DFT results

r2SCAN gives Hf<sub>2</sub>TiNbC<sub>4</sub> [P2/m] a net magnetization of 0.00 μB per atom.
r2SCAN+rVV10 predicts that TlGeTa<sub>2</sub>Te<sub>2</sub> [P6<sub>3</sub>/mmc] has a net magnetization of 0.00 μB per atom.
r2SCAN predicts that Ru<sub>3</sub>GeSi<sub>2</sub> [Pmma] has a shear modulus μ of 104 GPa and a modulus of elasticity of 274 GPa.
r2SCAN gives RbCa<sub>6</sub>Nb<sub>16</sub>O<sub>32</sub> [P2] an area-weighted mean surface energy from the Wulff construction of 0.55 J/m^2, a surface area fraction of the dominant form on the equilibrium crystal shape of 75 %, a Wulff shape flatness of 5.68, an elongation of the equilibrium crystal shape of 1.02, a sphericity of the equilibrium crystal shape of 0.57 and a 5 nm particle formation energy of -2.732 eV/atom.
r2SCAN gives a (112)-oriented surface of Ni<sub>5</sub>Pt<sub>3</sub> [P4/mmm] an electron work function of 4.96 eV.
HSE06 predicts that LaTiSbO6 [P312] has an E<sub>form</sub> of -2.70 eV/atom.
r2SCAN+rVV10 predicts that Pt8Cu3Ag5 [R-3m] has a shear modulus μ of 68 GPa and a modulus of elasticity of 183 GPa.
r2SCAN predicts that a (0001)-oriented surface of La<sub>2</sub>Th<sub>3</sub>Ge<sub>3</sub>C [P6<sub>3</sub>/mcm] has an electron work function of 2.48 eV.
RPBE gives a (0001)-oriented surface of Ti<sub>7</sub>In<sub>2</sub>B<sub>12</sub> [P-6m2] a RPBE-calculated oxygen adsorption energy ΔE_O* of 0.80 eV.
HSE06 predicts that La<sub>2</sub>Cu<sub>2</sub>Ti<sub>3</sub>O<sub>10</sub> [Cmce] has an E<sub>form</sub> of -2.90 eV/atom.
r2SCAN+rVV10 gives lutetium tritelluride [P-1] a crystallographic density D<sub>x</sub> of 6.93 g/cm^3, an energy relative to competing phases of 108 meV/atom, an energy of cohesion of 3.89 eV/atom and a density of states at the Fermi energy of 0.21 per eV per atom.
r2SCAN predicts that Ir5Si11 [Im-3m] has an average volume per atom of 15.3 Å³/atom.
Experimentally, BaIrO3 (C2/c) has a density of 9.17 g/cm³ (6H, crystallographic density). r2SCAN predicts that barium iridium trioxide [C2/c] has a crystallographic density D<sub>x</sub> of 9.15 g/cm^3, an energy relative to competing phases of 36 meV/atom, an energy of cohesion of 5.33 eV/atom and a density of states at the Fermi energy of 0.40 per eV per atom.
HSE06 predicts that MnSc<sub>2</sub>Se<sub>2</sub>S<sub>2</sub> [Cm] has a theoretical band gap of 1.77 eV.
r2SCAN+U predicts that MnSnO<sub>4</sub> [Cmmm] has a B<sub>0</sub> of 221 GPa.
HSE06 gives alpha-Na3PO4 [P-421c] a theoretical smallest direct gap of 5.80 eV.